Calculated properties

compound, space group, system, theory, remark, result
O interstitial near the amorphous Al2O3/amorphous InGa3Zn2O8 interface, -, "site in a-Al2O3 at 2.9 Å from interface no. 2, coordinated by 4 Al in the +2 state and by 3 Al in the -2 state", HSE06, one site in one model; the defect moves or rebonds away from this site, "spin-only total magnetic moment of the supercell, charge state +2 0.00 Bohr magnetons; nearest-neighbour distance of the O atom (O–Al), q = +2 1.794 Å; net atomic charge on the O atom from IAO population analysis, charge state +2 -0.87 e"
aqueous reaction HF + H10OSi5 (SMILES O[SiH]1[SiH2][SiH2][SiH2][SiH2]1) → SiHF(OH)(SiH2SiH2SiH2SiH3), -, "un-ionized molecules at 1 M in pure water, without explicit solvation", ωB97M-V/SMD//B3LYP-D4, checked against only a few measurements; the continuum hydrates HF too weakly, reaction Gibbs energy Δ_rG at 25 °C -123.9 kJ/mol; electronic reaction energy ΔE -157.0 kJ/mol
4H-SiC, -, "P-C pair (P_Si–C_i), 4H polytype, charge -1, C1 but nearly Cs symmetry, local vibrational mode: the 3rd highest of 3, in a phonon gap", PBEsol at r2SCAN's lattice, "its lab check passed, but had no case like this", mode frequency (harmonic) 648 cm-1
C on Si's site near the interface of nitrided SiO2 on 4H-SiC(11-20), -, "3.7 Å into the 4H-SiC from interface 2, at a site bonded to 4 C", HSE06, one site in one model; one charge is only metastable; this method missed its lab check; includes rebonding, vertical -1-to-0 level measured from the valence band maximum of 4H-SiC 2.05 eV; lattice relaxation energy following the vertical -1 → 0 transition 1.26 eV; configuration coordinate displacement ΔQ for the 0/-1 transition 4.3 amu^½ Å
"hydroxylated monoclinic HfO2(-111), with 2.3 terminal OH and 2.3 bridging OH per nm²", -, "reaction O-Hf(C5H5)(NMe2)2* + H2O → O-Hf(C5H5)(NMe2)(OH)* + HNMe2 (co-reactant's ligand exchange; following O-H* + HfCp(NMe2)3 → O-Hf(C5H5)(NMe2)2* + HNMe2; the grafted Hf is bonded to two O of the surface), 1.31 nm² cell", RPBE//r2SCAN+rVV10, not checked against measurements; includes a rearrangement after desorption, energy required to desorb the gaseous product -2.16 eV
SiO2(101) surface (α-cristobalite) bearing 4.9 OH/nm² as single silanols, -, "reaction O-Mo(NMe2)3* + H2O → O-Mo(NMe2)2(OH)* + HNMe2 (co-reactant's ligand exchange; following O-H* + Mo(NMe2)4 → O-Mo(NMe2)3* + HNMe2; the grafted Mo is bonded to one O of the surface), lateral cell area of 1.63 nm²", transition-state theory on r2SCAN+rVV10, this method missed its lab check on barriers; a lower path may exist; the products lie above the transition state, "log10 of the number of barrier crossings per second per free site from the gas at 1 Torr, 300 °C 4.7; log10 of the number of barrier crossings per second per free site from the gas at 1 Torr, 400 °C 4.2; log10 of the rate coefficient in s⁻¹ for crossing the barrier out of the adsorbed state at 100 °C 9.6; log10 of the rate coefficient in s⁻¹ for crossing the barrier out of the adsorbed state at 200 °C 10.1; log10 of the rate coefficient in s⁻¹ for crossing the barrier out of the adsorbed state at 300 °C 10.3; log10 of the rate coefficient in s⁻¹ for crossing the barrier out of the adsorbed state at 400 °C 10.5"
HfO2/SiO2 on Si(001) (model 2), -, Si atom (bonded to 3 Si at 2.35 to 2.38 Å; 0.0 Å from the defect's centre; 0.4 Å into the Si from the Si/SiO2 interface at the channel's upper face) at a Si dangling bond (backed by three Si) (charge -1; 0.4 Å into the Si from the Si/SiO2 interface at the channel's upper face) in a stack, PBEsol ΔSCF on HSE06 geometries, atoms' shifts narrowly missed their lab check; one small model of the interface; the frozen core made Si's shifts 12% too large in test molecules, "Si 2p BE shift vs. the same atom without the defect -1.21 eV; Si 2p core-level shift in the initial-state approximation, with respect to the same atom in the absence of the defect -0.95 eV; final-state (screening) contribution to the Si 2p binding energy shift relative to the same atom in the defect-free structure -0.26 eV"
gaseous B2H6, -, name: diborane, B2GP-PLYP-D3(BJ)//ωB97X-D3(BJ), not checked against measurements; the ion is at best metastable, adiabatic EA with rearrangement of the anion -0.20 eV; vertical detachment energy of the rearranged negative ion 2.78 eV
the gas-phase dissociation TeH(vinyl) → TeH + C2H3, -, -, r2SCAN-D4//ωB97X-D3(BJ), not checked against measurements, bond cleavage energy at 0 K 2.42 eV
wurtzite AlN with Be on 12.5% of the cation sites and compensating vacancies on 4.17% of the N sites, -, "stress-free, one quasi-random Al42Be6N46 cell", PBEsol, not checked against measurements, unit-cell parameter a 3.099 Å; cell parameter c 4.946 Å
α-Al2O3, -, "Hf atom occupying an Al lattice site (HfAl), overall spin moment 0 μB when the defect charge is -1, 1 μB when it is -2", HISS, such values missed their lab check, "PL FWHM (0 K, hole capture, initial charge -2) 0.71 eV"
Y adatom on a free-standing 1T-PtS2 monolayer containing a single top-layer S vacancy, -, adsorbed from below, r2SCAN+rVV10, this method missed its lab check, out-of-plane position relative to the sheet centre plane -2.50 Å
cubic Al, "Fm-3m, cubic", "Cu on one Al site paired with F displaced from the center of a second, vacant Al site, supercell of 108 sites, pair distance 2.40 Å, ideal sites 2.82 Å apart, no shared host neighbours, F with 2 neighbouring Al", r2SCAN, -, closest F-Al contact 1.85 Å; off-centre shift of fluorine relative to its lattice site 1.48 Å
the gas-phase dissociative ionization e⁻ + PtO(OH)2 → PtO(OH) + OH⁺ + 2 e⁻, -, -, PBE0-D3(BJ)//ωB97X-D3(BJ), not checked against measurements, thermochemical threshold E_th(0 K) 15.16 eV
"β-Si3N4(0001), surface coverage 6.0 NH2 nm⁻² and 6.0 NH nm⁻²", -, "reaction N-H* + W(NtBu)2(NMe2)2 → N-W(NtBu)2(NMe2)* + HNMe2 (first ligand exchange), lateral cell area of 1.50 nm²", rev-vdW-DF2//r2SCAN+rVV10, not checked against measurements, "reactant adsorption energy (negative if bound) -0.68 eV; net reaction energy including product desorption, from separated reactants to separated products -0.46 eV; reaction energy for the lowest-energy site found, between separated reactants and separated products -0.55 eV; reaction energy to the adsorbed product state, referenced to the separated reactants, before desorption -0.34 eV; energy required to desorb the gaseous product -0.12 eV"
pristine RuAl(110), -, "Cl atom (in ClGe; bonded to Ge) of reacted GeCl4 (split into ClGe (on Ru) and 3 × Cl (on Al and Ru)), coverage = 1.00/nm2", RPBE ΔSCF on r2SCAN+rVV10 geometries, "its lab check passed, but had no case like this; other products may be lower; a charge-transfer final state, so the main line may lie higher", binding energy E_b of the chlorine 2p3/2 level with respect to the Fermi energy after calibration to one experimental line 198.48 eV
hydrogen-passivated silicon (110) surface outside the reaction site, -, "reaction GeCl2(g) → GeCl2* (addition to dangling bonds; the Ge atom bridges the two sites) at two bonded surface atoms (bare Ge and bare Ge), lateral cell area of 1.25 nm²", transition-state theory on rev-vdW-DF2//r2SCAN+rVV10, r2SCAN+rVV10 missed its lab check on barriers; a barrierless path may exist, "log10 of the number of barrier crossings per second per free site from the gas at 1 Torr, 400 °C 4.5; log10 of the number of barrier crossings per second per free site from the gas at 1 Torr, 600 °C 3.8; log10 of the number of barrier crossings per second per free site from the gas at 1 Torr, 800 °C 3.4; log10 of the number of barrier crossings per second per free site from the gas at 1 Torr, 1000 °C 3.2; log10 of the rate coefficient in s⁻¹ for crossing the barrier out of the adsorbed state at 400 °C 10.7; log10 of the rate coefficient in s⁻¹ for crossing the barrier out of the adsorbed state at 600 °C 11.0"
gaseous GaH(NH3), -, name: amminehydridogallium, r2SCAN-D4//ωB97X-D3(BJ), not checked against measurements; the ion is at best metastable, anion VDE (anion is a weakly bound complex of fragments) 0.45 eV
first transition state in the aqueous oxidation of the Ge-S bond of GeH2(OH)-SGeH3 (a cluster model of GeS2) by H2O2, -, "3 further explicit waters, etchant at 1 mol/L, multistep oxidation; at this point: S-O forms, O-O breaks and 2 H transfers", ωB97M-V/SMD//B3LYP-D4, "probably too high, as this functional overestimates saddles with a long O-O bond", Ge-S Wiberg bond order (bond to the leaving group) 0.84; IAO atomic charge at the Ge centre 0.93 e; IAO charge on the leaving S -0.19 e
"Cu (111), bare", -, "reaction [C3H7Cl2Si]* + HfCp(NMe2)3 → NMe2* + [C3H7Cl2Si]Hf(C5H5)(NMe2)2* (HfCp(NMe2)3 = (cyclopentadienyl)tris(dimethylamido)hafnium) at a full inhibitor layer of trichloro(propyl)silane (bound by Si(nPr)Cl3 → SiC3H7Cl2* + Cl*; 2.0 per nm²), slab cell with a surface area of 1.48 nm²", rev-vdW-DF2//r2SCAN+rVV10, "not checked against measurements; a product has no bond to the surface, and might desorb; other bonds change too", E(adsorbed products) − E(separated reactants) -0.44 eV
amorphous In-Ga-Zn oxide (In:Ga:Zn = 1:1:4), -, "O atom (neighbours Zn at 1.92 Å (which has 4 O), Zn at 1.96 Å (4 O), Zn at 1.97 Å (4 O), Zn at 2.03 Å (4 O)), defect-free, quenched sample 4, 1 eV broadening, energy scale calibrated to ZnO's measured peak", r2SCAN with a full core hole, not checked against measurements; a learned potential made the glass, cross section at the 1st of 2 maxima in the O K-edge NEXAFS spectrum 1.07 Mb; oxygen K-edge photoabsorption cross section at peak 2 of 2 1.07 Mb
the gas-phase dissociative ionization e⁻ + VOF2 → VOF + F⁺ + 2 e⁻, -, -, CCSD(T)//ωB97X-D3(BJ), not checked against measurements; some of this molecule's thresholds have a large triples correction, thermochemical threshold E_th(0 K) 23.15 eV
a-HfO2 between two TiN(001) contacts (5.2 extra O/nm²), -, Hf atom (bonded to 7 O at 2.05 to 2.40 Å; 2.5 Å from the defect's centre; 3.5 Å into the amorphous HfO2 from the electrode's outer plane) at an O vacancy (2.1 Å into the amorphous HfO2 from the electrode's outer plane) in a stack, r2SCAN ΔSCF, "atoms' shifts narrowly missed their lab check; one small model of the interface; the stack has a lower, rebuilt form; a final state screened by an electron from the metal, up to 1 eV under the poorly screened one; the shift's zero is unsure by a few tenths of an eV; the frozen core made Hf's shifts 21% too large in test molecules", shift in the hafnium 4f core-electron binding energy from its mean between 3 and 5.5 Å from the metal in defect-free amorphous HfO2 0.50 eV
the gas-phase dissociative electron attachment e⁻ + MoO(acac)2 → MoO(acac)⁻ + acac, -, acac: acetylacetonato, PBE0-D3(BJ)//ωB97X-D3(BJ), not checked against measurements, thermochemical threshold E_th(0 K) 3.16 eV